Calculated properties

| Crystal | Space group | Method | Average QTAIM charge of Ti [e] | Average QTAIM charge of Nb [e] | Average QTAIM charge of Rh [e] |
|---|---|---|---|---|---|
| tetragonal Ti₂NbRh | P4/mmm | r2SCAN meta-GGA | 1.12 | -0.65 | -1.58 |